{"compound": "Al1 C1 Ti2", "space_group": "P6_3/mmc, #194", "system": "sodium substituting for aluminum (Na_{Al})", "method": "optB86b-vdW on r2SCAN geometries", "remark": "not checked against measurements; a structure wasn't relaxed in its final electronic state", "heat of solution of sodium (references: bulk Na and bulk Al) [eV]": 2.81}
{"compound": "IrSi", "space_group": "Pnma", "system": "Ti on Ir's site", "method": "PBEsol on r2SCAN geometries", "remark": "not checked against measurements", "heat of solution of titanium (references: bulk Ti and bulk Ir) [eV]": -0.05}
{"compound": "tungsten disilicide", "space_group": "I4/mmm, #139", "system": "rhodium substituting for silicon (Rh_{Si}), rich limits from the elemental reference phases or the onset of spontaneous vacancy formation, neglecting secondary compound phases", "method": "PBEsol on r2SCAN geometries", "remark": "not checked against measurements; may not be converged with the cell's size", "solution energy of Rh under W-rich conditions, relative to bulk Rh [eV]": 1.58, "solution energy of Rh under Si-rich conditions, relative to bulk Rh [eV]": 2.24}
{"compound": "nickel disilicide", "space_group": "Fm-3m, #225", "system": "rhodium substituting for silicon (Rh_{Si}), rich limits from the elemental reference phases or the onset of spontaneous vacancy formation, neglecting secondary compound phases", "method": "PBEsol on r2SCAN geometries", "remark": "not checked against measurements; may not be converged with the cell's size", "solution energy of Rh under Ni-rich conditions, relative to bulk Rh [eV]": -1.60, "solution energy of Rh under Si-rich conditions, relative to bulk Rh [eV]": -0.92}
{"compound": "NbC", "space_group": "Fm-3m", "system": "interstitial Si", "method": "r²SCAN", "remark": "not checked against measurements", "dissolution energy of Si, referenced to bulk Si [eV]": 6.04}
{"compound": "RuSi", "space_group": "Pm-3m", "system": "Sb on Si's site, rich limits set by the pure elements or spontaneous vacancies, ignoring other compounds", "method": "PBEsol on r2SCAN geometries", "remark": "not checked against measurements", "solution energy of Sb under Ru-rich conditions, relative to bulk Sb [eV]": 2.01, "solution energy of Sb under Si-rich conditions, relative to bulk Sb [eV]": 2.93}
{"compound": "NbN", "space_group": "P-6m2", "system": "Pd on N's site, rich limits set by the pure elements or spontaneous vacancies, ignoring other compounds", "method": "r²SCAN", "remark": "not checked against measurements", "solution energy of Pd under Nb-rich conditions, relative to bulk Pd [eV]": 6.67, "solution energy of Pd under N-rich conditions, relative to bulk Pd [eV]": 9.33}
{"compound": "an extra Ti atom in amorphous Ni55W45", "system": "relaxed from the largest voids, mean over sites", "method": "r²SCAN", "remark": "not checked against measurements; a learned potential made the glass", "dissolution energy relative to bulk Ti [eV]": -0.58, "saddle-point energy of the lowest-barrier hop relative to bulk Ti [eV]": 2.01}
{"compound": "titanium disilicide", "space_group": "Cmcm, #63", "system": "Br bound to the Ti vacancy, Br adjacent to 8 Si, relative to the defect-free crystal and gas-phase Br2, pure Ti as reservoir for the removed Ti", "method": "r²SCAN", "remark": "not checked against measurements", "E_sol (no ZPE) [eV]": 7.19, "solution energy E_sol including zero-point energy [eV]": 7.21}
{"compound": "N6 Ta5", "space_group": "P6_3/mcm, #193", "system": "carbon at an interstitial site (C_{i}), ground-state configuration, C kicks out N and occupies its site, 1 N neighbours, host N off lattice sites, C supplied by CH4 with H2 evolved", "method": "PBEsol on rescaled r2SCAN geometries", "remark": "not checked against measurements; the real crystal is probably full of vacancies, unlike this ideal one", "E_sol (no ZPE) [eV]": 5.22, "E_sol incl. r2SCAN ZPE [eV]": 4.70}
{"compound": "TaN", "space_group": "P-62m", "system": "interstitial B, most stable site, B takes a site of N and pushes that atom out, B next to 1 N, host N displaced off the lattice sites, B taken from α-rhombohedral B", "method": "r²SCAN", "remark": "not checked against measurements", "E_sol (no ZPE) [eV]": 3.38}
{"compound": "niobium trialuminide", "space_group": "I4/mmm, #139", "system": "manganese substituting for niobium (Mn_{Nb}), rich limits from the elemental reference phases or the onset of spontaneous vacancy formation, neglecting secondary compound phases", "method": "r²SCAN", "remark": "not checked against measurements", "solution energy of Mn under Nb-rich conditions, relative to bulk Mn [eV]": 1.34, "solution energy of Mn under Al-rich conditions, relative to bulk Mn [eV]": -0.59}
{"compound": "TiB2", "space_group": "P6/mmm", "system": "interstitial Mn", "method": "r²SCAN", "remark": "not checked against measurements; may not be converged with the cell's size", "dissolution energy of Mn, referenced to bulk Mn [eV]": 8.74}
{"compound": "added molybdenum atom in amorphous SiOₓ at x = 1.75", "system": "q = +2 e, Fermi level in mid-gap, arithmetic mean over the global-minimum sites of the cells", "method": "HSE06 on r2SCAN geometries", "remark": "not checked against measurements; the glass is a bond-switching model", "incorporation energy relative to an isolated Mo atom [eV]": 0.85}
{"compound": "tantalum hemicarbide", "space_group": "P-3m1, #164", "system": "zirconium substituting for tantalum (Zr_{Ta}), rich limits from the elemental reference phases or the onset of spontaneous vacancy formation, neglecting secondary compound phases", "method": "PBEsol on r2SCAN geometries", "remark": "not checked against measurements", "solution energy of Zr under Ta-rich conditions, relative to bulk Zr [eV]": 0.26, "solution energy of Zr under C-rich conditions, relative to bulk Zr [eV]": -0.74}
{"compound": "trimolybdenum silicide", "space_group": "Pm-3n, #223", "system": "calcium substituting for silicon (Ca_{Si})", "method": "r²SCAN", "remark": "not checked against measurements", "heat of solution of calcium (references: bulk Ca and bulk Si) [eV]": 5.32}